Simulation summary

HSE06 on r2SCAN geometries gives substitutional B on the N site at a perfect screw dislocation in cubic BN in F-43m, cubic (Burgers vector 1/2⟨110⟩, line along ⟨110⟩, lowest core structure found, one defect per 10.2 Å of line) (remark: not checked against measurements) a charge transition level ε(0/-1) in the bulk, relative to the VBM of 2.52 eV and a charge transition level ε(-1/-2) in the bulk, relative to the VBM of 3.87 eV. r2SCAN meta-GGA predicts that Mn on Al's site at the As core of the perfect 60° dislocation in cubic AlAs in F-43m, cubic (Burgers vector 1/2⟨110⟩, line along ⟨110⟩, glide plane (111), core structure: glide set, with a 5/7 ring and a single period, one defect per 16.1 Å of line) (remark: not checked against measurements) has a charge transition level ε(+1/0) in the bulk, relative to the VBM of 0.06 eV and a charge transition level ε(0/-1) in the bulk, relative to the VBM of 0.38 eV. r2SCAN meta-GGA predicts that arsenic replacing silicon at the Shockley partial of 90° character in cubic Si in Fd-3m, cubic (Burgers vector 1/6⟨112⟩, line along ⟨110⟩, glide plane (111), core structure: glide set, with the single-period reconstruction, one defect per 15.4 Å of line) (remark: not checked against measurements) has an ε(+1/0) − E_VBM,bulk at the core of 0.37 eV. r2SCAN meta-GGA predicts that interstitial Na at the C core of the 90° Shockley partial in SiC in F-43m (Burgers vector 1/6⟨112⟩, line along ⟨110⟩, glide plane (111), core structure: glide set, with the double-period reconstruction, one defect per 12.3 Å of line) (remark: not checked against measurements) has an ε(+1/0) − E_VBM,bulk at the core of 1.56 eV. HSE06 on r2SCAN geometries predicts that P_S at the S core of the 30° Shockley partial dislocation in cubic ZnS in F-43m, cubic (Burgers vector 1/6⟨112⟩, line along ⟨110⟩, glide plane (111), core structure: glide set, unreconstructed, one defect per 15.2 Å of line) (remark: not checked against measurements; includes the potential of a charged line, which depends on the cell) has an ε(+1/-1) − E_VBM,bulk at the core of 2.43 eV. r2SCAN meta-GGA predicts that Li_i at the core of the undissociated screw dislocation in cubic InP in F-43m, cubic (Burgers vector 1/2⟨110⟩, line along ⟨110⟩, core structure: glide set, reconstructed with a double period, one defect per 16.7 Å of line) (remark: not checked against measurements) has an ε(+1/-1) − E_VBM,bulk at the core of 0.81 eV.